Calculations on N at the O position (N(O)) in monoclinic hafnium dioxide (P21/c) (charge +2, spin 1/2, on the O site with 3 Hf at a mean 2.08 Å, about C1 symmetry, nucleus: Hf with 6 O at 2.05 to 2.23 Å and 1 N at 2.24 Å, 2.24 Å from the atom with the most spin) with HSE06 (remark: the isotropic part lacks core polarization) yield a principal component of A(¹⁷⁷Hf) with the smallest absolute value of -14.6 MHz, a hafnium-177 hyperfine interaction tensor eigenvalue with the middle absolute value of -15.3 MHz and a largest-magnitude principal value of the ¹⁷⁷Hf hyperfine tensor of -17.5 MHz.
Calculations on a H interstitial defect next to a H interstitial defect (H(i)–H(i)) in HZO (HfZrO4) (Pc) (polar orthorhombic phase, Hf and Zr in alternate (001) planes, charge -1, spin 1/2, about C1 symmetry, nucleus: Hf with 7 O at 2.06 to 2.24 Å, 6.36 Å from the atom with the most spin, mean of 2 alike) with HSE06 (remark: hardly checked against measurements for such a metal; this charge is never the stable one; the isotropic part lacks core polarization) yield a principal component of A(¹⁷⁷Hf) with the smallest absolute value of 16.3 MHz, a hafnium-177 hyperfine interaction tensor eigenvalue with the middle absolute value of 17.2 MHz and a largest-magnitude principal value of the ¹⁷⁷Hf hyperfine tensor of 18.2 MHz.
With HSE06, we obtain for a missing O atom (v(O)) in hafnium orthosilicate (HfSiO4) (I41/amd) (charge +1, spin 1/2, about Cs symmetry, nucleus: Hf with 7 O at 2.06 to 2.22 Å, 3.12 Å from the atom with the most spin) (remark: this charge is never the stable one; the isotropic part lacks core polarization) a principal component of A(¹⁷⁷Hf) with the smallest absolute value of -3.43 MHz, a hafnium-177 hyperfine interaction tensor eigenvalue with the middle absolute value of -8.41 MHz and a largest-magnitude principal value of the ¹⁷⁷Hf hyperfine tensor of -8.81 MHz.